{"formula": "(1 1 0)-oriented RhTa5 surface", "sg": "#123", "case": "film thickness 4.6 Å", "xc": "r2SCAN", "surface energy γ [J/m²]": 2.6}
{"formula": "(1 0 0)-oriented GaMg2Ca3 surface", "sg": "#65", "case": "film thickness 8.0 Å", "xc": "HSE06", "DOS within ~0.2 eV of EF [states/eV per atom]": 0.657}
{"formula": "(1 1 0)-oriented CrW8 surface", "sg": "#139", "case": "film thickness 13.2 Å", "xc": "optB86b-vdW", "DOS within ~0.2 eV of EF [states/eV per atom]": 0.687}
{"formula": "SnAg2BaS2Se2", "sg": "#5", "case": "P at the Se position (P_Se), 1/8 substitution", "xc": "r²SCAN+SOC", "calculated maximum bandgap in the neighbourhood of the Fermi energy [eV]": 0.607, "calculated energy of the lowest unoccupied state relative to the highest occupied state [eV]": 0.000}
{"formula": "(11-20)-oriented ordered SrMg0.5Zn0.5 surface", "sg": "#160", "case": "film thickness 9.5 Å", "xc": "r2SCAN", "mean nearest-neighbour distance [Å]": 3.001, "film thickness (nucleus to nucleus) [Å]": 7.468, "minimum nearest-neighbour distance [Å]": 2.662}
{"formula": "Zn2Ca2SiGe", "sg": "#187", "xc": "r2SCAN", "E_form [eV per atom]": -0.6}
{"formula": "InZr7", "sg": "#225", "case": "neutral In monovacancy (V_In), calculated in a cell of 32 atoms", "xc": "r2SCAN", "DOS within ~0.4 eV of EF [states/eV per atom]": 1.359}
{"formula": "Rb2WBr6", "sg": "Fm-3m", "xc": "r2SCAN", "calculated energy band gap [eV]": 0.0}
{"formula": "Sc10BC", "sg": "C2/m", "xc": "PBEsol", "cell volume per atom [Å³ per atom]": 21}
{"formula": "ZrSHBr", "sg": "#160", "xc": "r²SCAN+D3(BJ)", "cell parameter a [Å]": 3.545, "c [Å]": 19.77, "theoretical density [g/cm3]": 4.728, "mean nearest-neighbour distance [Å]": 2.354, "average distance from S to its 6 nearest neighbors [Å]": 2.615}
{"formula": "AgIn2Te3I", "sg": "Cm", "case": "(010) surface, 4.4 Å film", "xc": "PBEsol", "valence band maximum below the vacuum level [eV]": 5.0}
{"formula": "Ba2Ca2PBiO", "sg": "#107", "xc": "AM05", "calculated maximum bandgap in the neighbourhood of the Fermi energy [eV]": 0.452, "calculated energy of the lowest unoccupied state relative to the highest occupied state [eV]": 0.452}